Crystal	Space group	Functional	Remark	Result
intermetallic Mn2CoAu	P4/mmm, No. 123	DFT (r2SCAN)	-	450 nm reflectance 49 %; 550 nm reflectance 54 %; 633 nm reflectance 51 %; 650 nm reflectance 52 %
titanium manganese boride TiMnB4	P6/mmm, No. 191	DFT (r2SCAN)	-	mean atomic volume 8.2 Å^3/atom
MgZn2-type Re2Dy	-	DFT (r2SCAN)	-	real part of the dielectric constant at a wavelength of 633 nm -7.6; imaginary part of the dielectric function at 633 nm 28
lithium magnesium neptunium sulfide Li3Mg2NpS6	C2/m, No. 12	DFT (r2SCAN)	-	electron band mass 6.50 m0
PbTiP2O8	C2/c, No. 15	DFT (r2SCAN)	-	valence-band separation Ev1 − Ev2 0.05 eV
C6H20CoN2O12	P-1, No. 2	hybrid DFT (HSE06)	-	computed energy band gap 4.84 eV
calcium palladium germanide CaPd7Ge2	I4/mmm, No. 139	DFT (r2SCAN)	-	⟨V_Bader⟩(Ca) 11.5 Å³; ⟨V_Bader⟩(Pd) 18.5 Å³; ⟨V_Bader⟩(Ge) 12.8 Å³
intermetallic La4Mg3Sn	R-3m, No. 166	DFT (r2SCAN)	-	ωp 2.26 eV; rms band velocity at the Fermi level 2.40 ×10⁵ m/s; ρ0 × λ 25.5 ×10⁻¹⁶ Ω m²; ωp,min 1.98 eV; highest plasma frequency ωp in any direction 2.39 eV; figure of merit ρλ along the optimal transport axis 22.8 ×10⁻¹⁶ Ω m²
yttrium gold telluride YAuTe2	Amm2, No. 38	r2SCAN+rVV10	-	Y 4d partial density of states at the Fermi level per eV per Y atom 0.15; Au 5d partial density of states at the Fermi level per eV per Au atom 0.096; Te 5s partial density of states at the Fermi level per eV per Te atom 0.007; Te 5p partial density of states at the Fermi level per eV per Te atom 0.16
intermetallic Fe2CoGa	F-43m, No. 216	DFT (r2SCAN)	metallic, and in good metals electrons carry most of the heat	K/G 2.97; longitudinal elastic wave velocity (vl) 5.42 km s⁻¹; transverse acoustic velocity 2.62 km s⁻¹; average speed of sound 2.94 km s⁻¹; Debye temperature (ΘD) 385 K; lower limit of lattice thermal conductivity 1.1 W m⁻¹ K⁻¹
Ca2SnRuO6	P21/c	DFT (r2SCAN)	-	band gap pressure coefficient 0.5 meV/GPa; computed bandgap volume deformation potential αV -0.09 eV; computed volume deformation potential of the minimum direct band gap 0.29 eV; logarithmic derivative of the magnetic moment with respect to volume 0.21; bulk modulus B 173 GPa
Sr2Cu4BiSb3	P-4m2	DFT (r2SCAN)	-	Vzz at the Sr nucleus 1.94 ×10²¹ V/m²; asymmetry parameter η of the Sr EFG tensor 0.09; magnitude of CQ(Sr) 14.3 MHz; max. NQR freq. (Sr) 2.39 MHz; Vzz at the Bi nucleus -63.8 ×10²¹ V/m²; asymmetry parameter η of the Bi EFG tensor 0.00
strontium nickel indium germanide Sr2Ni4InGe3	P-4m2, No. 115	DFT (r2SCAN)	-	real part of the dielectric constant at a wavelength of 633 nm -7.7; imaginary part of the dielectric function at 633 nm 12
barium phosphide Ba3P4	Fdd2, No. 43	r2SCAN+rVV10	-	average QTAIM charge of Ba 1.32 e; average QTAIM charge of P -0.99 e
titanium antimonide Ti3Sb2	Pnma, No. 62	DFT (r2SCAN)	-	magnetic moment per atom 0.00 μB per atom
GeNbS2	P63/mmc, No. 194	DFT (r2SCAN)	-	product of resistivity and electron mean free path along the least favourable axis 60.8 ×10⁻¹⁶ Ω m²
intermetallic PdCu6Zn2	Immm, No. 71	DFT (r2SCAN)	-	⟨V_Bader⟩(Pd) 15.4 Å³; ⟨V_Bader⟩(Cu) 11.9 Å³; ⟨V_Bader⟩(Zn) 12.0 Å³
intermetallic Sc2WRu3	Cmmm, No. 65	DFT (r2SCAN)	-	elastic tensor component C44 93.3 GPa; elastic tensor component C55 83.4 GPa; elastic tensor component C66 120 GPa
intermetallic Zr2NiBi	P21/m, No. 11	DFT (r2SCAN)	-	⟨V_Bader⟩(Zr) 16.3 Å³; ⟨V_Bader⟩(Ni) 20.1 Å³; ⟨V_Bader⟩(Bi) 30.7 Å³
CuNaPO4	P21/c, No. 14	r2SCAN shifted to the HSE06 gap	-	long-wavelength refractive index 1.71; high-frequency relative permittivity 2.94; refractive index n (λ = 589 nm) 1.74; birefringence in the long-wavelength limit 0.099; 589 nm birefringence 0.119; Vd 30
GeSi	P21	DFT (r2SCAN)	-	average QTAIM charge of Ge -0.18 e; average QTAIM charge of Si 0.18 e
intermetallic NbV3W4	P4/mmm, No. 123	DFT (r2SCAN)	-	mean atomic volume 15.0 Å^3/atom
C2H12N6O8S2Zn	I-42d, No. 122	r2SCAN+rVV10	-	N 2p orbital occupancy per atom 4.2; occupied N 2p band center relative to the valence band maximum -4.76 eV; H 1s orbital occupancy per atom 0.5; occupied H 1s band center relative to the valence band maximum -7.23 eV; S 3p orbital occupancy per atom 1.2; occupied S 3p band center relative to the valence band maximum -6.19 eV
KSrVO4	Pnma	r2SCAN shifted to the HSE06 gap	-	long-wavelength refractive index 1.84; high-frequency relative permittivity 3.40; refractive index n (λ = 589 nm) 1.88; birefringence in the long-wavelength limit 0.014; 589 nm birefringence 0.014; Vd 33